DFT results

DFT (PBEsol) predicts that Y6GeTe3Se2 (C2/m) (remark: without LO-TO splitting) has a top optical phonon of 221 cm⁻¹.